LiPm₂IrO₆ (lithium promethium iridium oxide) (No. 14) | r2SCAN meta-GGA | abs(ms) on Ir (SOC, no 4f moments) 0.71 μB
Pr₂Mn₃Sb₄S₁₂ (No. 2) | r2SCAN meta-GGA | abs(ms) on Mn (SOC, no 4f moments) 4.25 μB | net spin magnetic moment with spin-orbit coupling, excluding 4f moments 0.07 μB per formula unit
SmNpN2Te (P21/m) | r2SCAN meta-GGA | abs(ms) on Np (SOC, no 4f moments) 1.73 μB | abs(ms) on N (SOC, no 4f moments) 0.14 μB | net spin magnetic moment with spin-orbit coupling, excluding 4f moments 1.91 μB per formula unit
LiPr2IrO6 (P21/c) | r2SCAN meta-GGA | abs(ms) on Ir (SOC, no 4f moments) 0.72 μB
Na4DyPu3S8 (R-3m) | r2SCAN meta-GGA | abs(ms) on Pu (SOC, no 4f moments) 4.56 μB | net spin magnetic moment with spin-orbit coupling, excluding 4f moments 14.54 μB per formula unit
RaSm2Mn2O7 (I4/mmm) | r2SCAN+U | abs(ms) on Mn (SOC, no 4f moments) 3.49 μB | net spin magnetic moment with spin-orbit coupling, excluding 4f moments 8.00 μB per formula unit
Cs₂Nd₂PaS₆ (cesium neodymium protactinium sulfide) (No. 12) | r2SCAN+rVV10 | abs(ms) on Pa (SOC, no 4f moments) 0.86 μB | net spin magnetic moment with spin-orbit coupling, excluding 4f moments 0.95 μB per formula unit
Pm2NpN4 (Pbam) | r2SCAN meta-GGA | abs(ms) on Np (SOC, no 4f moments) 0.96 μB
SmUO₄ (samarium uranium oxide) (No. 166) | r2SCAN+U | abs(ms) on U (SOC, no 4f moments) 0.83 μB
Rb₂Nd₂PaSe₆ (rubidium neodymium protactinium selenide) (No. 12) | r2SCAN+rVV10 | abs(ms) on Pa (SOC, no 4f moments) 0.95 μB | net spin magnetic moment with spin-orbit coupling, excluding 4f moments 0.94 μB per formula unit
ErCmS₃ (No. 63) | r2SCAN meta-GGA | sizes of spin moments without 4f moments (with spin-orbit coupling, Cm) 6.51 μB
TlBa2PrCu2O7 (P4/mmm) | r2SCAN+U | abs(ms) on Cu (SOC, no 4f moments) 0.63 μB